| Crystal | System | Method | Remark | Result |
|---|---|---|---|---|
| reaction cyclo[C(CH2CH3)CH(O)CHCHCHCH]* → PhEt* + O* on Ru(10-15) | PhEt: ethylbenzene | RPBE//rev-vdW-DF2 | - | activation energy (Ea) relative to the adsorbed reactant state 0.09 eV |
| C–H activation step 1,3-CHD(ad) → c-CH2CHCHCHCHCH(ad) + H(ad) on molybdenum (321) | chd: 1,3-cyclohexadiene | r2SCAN+rVV10//rev-vdW-DF2 | the same calculation in rev-vdW-DF2 missed its lab check | activation energy (Ea) relative to the adsorbed reactant state 0.51 eV; transition-state energy relative to the gas-phase reactant -2.84 eV |